clean Al(111), surface Al atom (bonded to 8 Al, and to C of the adsorbate; 0.3 Å above the adsorbate-free surface's top heavy atom) beside intact adsorbed hexafluorobutadiene, adsorbed at an areal density of 0.91/nm² by r2SCAN ΔSCF on r2SCAN+rVV10 geometries (remark: its lab check passed, but had no case like this; at best metastable, as a reacted form is lower) → EB(Al 2p3/2) (EF = 0, calibrated to one experimental line) 72.54 eV, Al 2p3/2 BE shift from the substrate signal -0.11 eV, initial-state component of the Al 2p3/2 binding energy shift with respect to the substrate line -0.18 eV, final-state contribution to the Al 2p3/2 core-level shift relative to the substrate peak 0.07 eV